First-principles data

## B2 CoFe in Pm-3m
r2SCAN meta-GGA results
remark: doubtful: it includes the strain energy of another functional's geometry
relative total energy (P21/m phase taken as zero): -101.5 meV atom⁻¹

## orthorhombic MoO3
rev-vdW-DF2 results
relative total energy (P21/m phase taken as zero): -0.07 meV atom⁻¹

## WMo in R-3m
MS2 results
remark: doubtful: it includes the strain energy of another functional's geometry
relative total energy (P21/m phase taken as zero): 419.5 meV atom⁻¹